DFT results

formula; symmetry; system; method; work function [eV]
Heusler Rh2MnSn; -; (111) surface; r²SCAN; 3.96
NbNi; Cmcm, orthorhombic; (100) surface, without spin polarization; r²SCAN; 3.93
A15 Ti3Hg; -; (210) surface; r²SCAN; 3.96
Nb3S2; I4/mmm, tetragonal; (001) surface; r2SCAN+rVV10; 4.16
MnCo5Ga2; I4/mmm, tetragonal; (001) surface; r²SCAN; 4.53
Zr2ZnC; Cmcm; (041) surface; r²SCAN; 3.84
Rh8Pd; I4/mmm, tetragonal; (411) surface; r²SCAN; 4.92
Ta2Cr2C3; R-3m, rhombohedral; (0001) surface; r²SCAN; 4.08
MnFe7; I4/mmm, tetragonal; (211) surface; r²SCAN; 3.94
FeAl; P4/mmm, tetragonal; (102) surface; r²SCAN; 4.39
NbAg2; P6/mmm, hexagonal; (21-30) surface; r²SCAN; 4.73
B20 MnSi; P2_13, cubic; (201) surface; r²SCAN; 4.45
Sc2Ni2Pb; Cmmm, orthorhombic; (111) surface, without spin polarization; r²SCAN; 3.76
V6NiGa; Pm-3, cubic; (111) surface; r²SCAN; 3.92
A15 Mo3Si; Pm-3n, cubic; (221) surface; r²SCAN; 4.16
Ni2Ga; P63/mmc; (10-13) surface, no spin; r²SCAN; 4.67
Mn2VGe; Fm-3m, cubic; (110) surface; r²SCAN; 4.42
BaAg3F6; Cmmm; (021) surface; r²SCAN; 5.36
ThCo2H6; P6/mmm, hexagonal; (10-11) surface; r²SCAN; 3.66
LaPd2GeSb; P4/nmm, tetragonal; (102) surface; r²SCAN; 4.16
Ta3Nb2B6; Amm2, orthorhombic; (110) surface; r²SCAN; 4.25
Ti4SiN3; P6_3/mmc, hexagonal; (10-12) surface; GGA-PBEsol; 3.41
ThHg2Sn; Fm-3m, cubic; (100) surface; r²SCAN; 3.66
Fe2Pt; Fd-3m, cubic; (311) surface; r²SCAN; 4.47
ScNi3; Pm-3m, cubic; (210) surface; r²SCAN; 3.89
MgRhSb; F-43m; (110) surface; r²SCAN; 4.17
Hf2NiP; P2_1/m, monoclinic; (111) surface, without spin polarization; r²SCAN; 3.90
HfTi2C; Cmmm, orthorhombic; (010) surface; r²SCAN; 3.19
SrPd2Ge2; I4/mmm, tetragonal; (103) surface; r²SCAN; 3.63
ScMgIn; P6_3/mmc, hexagonal; (21-30) surface; r²SCAN; 4.01
CaAs2P; P-1, triclinic; (1-10) surface; r2SCAN+rVV10; 4.95
Ti2Ta3W; P-1, triclinic; (21-1) surface; r²SCAN; 4.71